Computed values

Ge4SiS6 (Cc, #9) / r²SCAN+rVV10 / in-plane electron mass: 0.98 m₀ / density of states effective mass for electrons: 2.3 m₀ / CB effective density of states at room temperature: 9e+19 cm⁻³ / energy offset of the second conduction band from the first: 0.08 eV / m_h*: 1.6 m₀ / hole effective mass parallel to the layers: 1.8 m₀
Li8CuN3 (C2/m, #12) / DFT-r2SCAN / EFG tensor eigenvalue V_zz for Cu: -12.5 ×10²¹ V/m² / Cu quadrupolar asymmetry parameter η_Q: 0.01 / Cu NQCC (absolute value): 66.4 MHz / Cu NQR frequency ν_NQR (highest line): 33.2 MHz